[ωB97M-V//r2SCAN+rVV10 with a CCSD(T) cluster correction] amorphous SiO₂ surface with an F coverage of 4.1 nm⁻², etch step (*O)2SiF2 + Cl(g) → (*O)SiClF2 + *O• (Cl• breaking the Si-O back bond, from the Si side; once the site has reacted with 1 HF), at a site where one Si atom starts bonded to F at 1.56, F at 1.57, O at 1.60, O at 1.60 Å, 1.45 nm² cell (remark: this method missed its lab check on barriers; one patch of a glass that a learned potential made; one site of one small amorphous model; semilocal DFT tends to lower or remove radicals' barriers; the surface is metastable, as it has a lower form; without the halogen atom's spin-orbit coupling): relative energy of the transition state, with the separated reactants as zero = 1.51 eV